DFT results

* Al3Pt2(11-20) slab in P-3m1, slab thickness = 8.4 Å: rMS-RPBEl (remark: doubtful: it includes the strain energy of another functional's geometry) γ_surf 1.55 J m-2
* Ni8V in I4/mmm: r²SCAN E_f -0.09 eV atom⁻¹
* Al5Ga3N7P in P3m1, neutral P on the Ga site (PGa) (site 3 of 3), 48-atom host supercell, chemical potentials taken from the elemental phases: BLYP (remark: doubtful: it includes the strain energy of another functional's geometry) formation energy E_f 3.18 eV
* FH2K3 in P-3m1: GGA-PBEsol polycrystalline shear modulus in the Voigt-Reuss-Hill approximation 13.17 GPa, polycrystalline Young's modulus (Hill) 32.25 GPa, single-crystal elastic constant C11 36.59 GPa, single-crystal elastic constant C12 10.09 GPa, single-crystal elastic constant C13 11.84 GPa, single-crystal elastic constant C33 34.62 GPa
* Bi2Te3-type In2Te3, Te-site Sb (SbTe) (6-fold site), 1 in every 21 substituted: SG4 (remark: doubtful: it includes the strain energy of another functional's geometry) substitution energy 0.62 eV
* Cr2Mn(0001) slab in P-3m1, slab thickness = 12.2 Å: r2SCAN+rVV10 (remark: doubtful) γ_surf 3.93 J m-2
* Nb6RuPd in Pm-3: PET-OMat-S (machine-learned potential) volume 17.4 Å³ per atom
* Ca2O5W(001) slab in C2, slab thickness = 21.5 Å: GGA-PBEsol γ_surf 0.63 J m-2
* PtNi3Si4 in P21/m, (010) surface, 6.8 Å film: HSE06 calculated electronic band gap 0.00 eV
* CoSb2O3Br2, sheet: GGA-PBEsol (remark: not the ground state) largest atomic spin magnetic moment 2.388 μ_B
* NaTaN2 in I-42d, (110) surface, 15.0 Å film: r²SCAN ionization potential 3.92 eV
* CoNiSn4 in R-3m, (11-20) surface, 6.5 Å film: r2SCAN+rVV10 (remark: doubtful: it includes the strain energy of another functional's geometry) γ_surf 1.11 J m-2
* MnPt2Zn8 in Immm: r²SCAN (remark: not the ground state) E_f -0.31 eV atom⁻¹
* Ge3Na2P3 in P-1, Na-site Ba (BaNa) (12-fold site), 1 in every 8 substituted: PET-OMat-S (machine-learned potential) substitution energy -1.04 eV
* As5Sc4Ti in I4/m: r²SCAN unit cell dimension a 8.543 Å, unit-cell parameter c 5.411 Å, volumetric mass density 5.065 g/cm^3, avg. NN distance r_NN 2.667 Å, separation of the closest pair of atoms 2.636 Å
* Co4Fe6NiPd in P4mm: GGA-PBEsol E_f 0.01 eV atom⁻¹
* 2H-AlCuO2: r²SCAN unit cell dimension a 2.845 Å, unit-cell parameter c 11.29 Å [measured: a = 2.863, c = 11.314 Å (delafossite, 2H)]
* Au2CuSn4 in C2/m: r²SCAN volume 22.5 Å³ per atom
* Ga6Ir4Y in I-42m: PET-OMAD-S (machine-learned potential) E_f -0.55 eV atom⁻¹
* CaMg6VO8 in P4/mmm, neutral O vacancy (next to 1 Ca and 5 Mg), 32-atom cell: PBE0-1/3 calculated electronic gap between occupied and empty levels 4.025 eV, cell spin magnetic moment 6 μ_B, largest atomic spin magnetic moment 2.414 μ_B
* SnTa5(010) slab in Cmmm, slab thickness = 20.5 Å: r²SCAN WF 4.99 eV
* Y6Al2O in Fm-3m, (111) surface, 21.8 Å film: HSE06 electronic DOS in a window of about ±0.2 eV centered on the Fermi energy 0.814 states/eV per atom
* Na3O4Pu in Fmmm, neutral Ar in an interstitial position (Ar_i), supercell of 32 atoms: HISS calculated max. energy gap near E_F 1.917 eV, calculated electronic gap between occupied and empty levels 0.641 eV, cell spin magnetic moment 12 μ_B, largest atomic spin magnetic moment 2.844 μ_B
* C4MoTi4(100) slab in I4/m, slab thickness = 13.5 Å: r²SCAN WF 3.78 eV
* Ba2CuZn(11-20) slab in R3m, slab thickness = 4.5 Å: r²SCAN γ_surf 0.49 J m-2
* Ba5Ag3 in Fmmm, Cu substituting for Ag (10-fold site), 1 in 12: HSE12s electronic DOS in a window of about ±0.4 eV centered on the Fermi energy 0.862 states/eV per atom
* Bi2PtSr6 in P-62m, neutral Pt on the Bi site (PtBi), 27-atom host supercell, chemical potentials taken from the elemental phases: r2SCAN+SOC (remark: doubtful: it includes the strain energy of another functional's geometry) formation energy E_f 1.16 eV
* NO2Ti6(11-20) slab in P-31m, slab thickness = 5.1 Å: PBEsol+U (remark: doubtful: it includes the strain energy of another functional's geometry) γ_surf 2.73 J m-2
* Mo3SeTe7V in P3m1, neutral vanadium on the Te site (site 5 of 7), 36-atom host supercell, chemical potentials taken from the elemental phases: r2SCAN+rVV10 (remark: doubtful) formation energy E_f 2.11 eV
* corundum-type In2O3(11-20) slab in R-3c, slab thickness = 5.5 Å: GGA-PBEsol γ_surf 1.31 J m-2
* GeSi3 in P31m, neutral Ge vacancy (VGe) (site 2 of 2), 72-atom supercell, Si-rich conditions: SevenNet-0 (machine-learned potential) formation energy E_f 2.43 eV
* In3Mg12Rh in P4/mmm, In-site Al (AlIn) (site 2 of 2), x_Al = 8.33%: GGA-PBEsol electronic DOS in a window of about ±0.4 eV centered on the Fermi energy 0.415 states/eV per atom